{"formula": "the reaction CCHCH2CCCH2CH2CO* → CCHCHCCCH2CH2CO* + H* on Ir(211)", "xc": "rev-vdW-DF2", "remark": "not checked against measurements", "ΔEr (each adsorbed species calculated separately) [eV]": -0.54}